First-principles data

Task: estimate the r2SCAN+rVV10 result for Sr-Sn co-doped wurtzite GaN with 16.7% Sr and 16.7% Sn on the cation sites (zero external stress, random alloy modelled by one Ga32Sr8Sn8N48 SQS, no domain walls) (remark: the gap is narrow, which makes responses unsure; linear only in small strains; functionals disagree widely).
Answer: clamped-ion piezoelectric constant e33 -0.75 C/m² and internal-strain part of the piezoelectric constant e33 1.07 C/m²

Task: estimate the r2SCAN+rVV10 result for polar orthorhombic (Pca21) HfO2 with Ga on 9.38% of the cation sites and V on 9.38% of the cation sites (unstressed, one Hf26Ga3V3O64 special quasi-random structure, single-domain, long axis labelled 1, positive 3 along the polarization relative to the fluorite parent phase) (remark: functionals disagree widely).
Answer: clamped-ion piezoelectric constant e33 0.51 C/m² and internal-strain part of the piezoelectric constant e33 -2.02 C/m²